DFT results

formula; system; functional; remark; O 1s XPS binding energy shift (initial-state approximation) referenced to the mean of all O sites in the defect-free film [eV]; initial-state chemical shift of the O 1s XPS binding energy from the same atom's defect-free value [eV]
a-InGaZnO4 obtained at a quenching rate of 270 K ps⁻¹; "O atom (bonded to 2 Ga and 1 Zn; 2.48 Å from the defect) at an O vacancy holding two H (charge 0; as two H on metals; the missing O was bonded to 1 In, 1 Ga and 2 Zn; nearest metals Ga at 1.8 Å, Zn at 2.0 Å, In at 2.2 Å, Zn at 2.3 Å and In at 3.6 Å)"; DFT-r2SCAN; "not checked against measurements; a learned potential made the glass; with the core hole its sign may differ"; 0.48; 0.01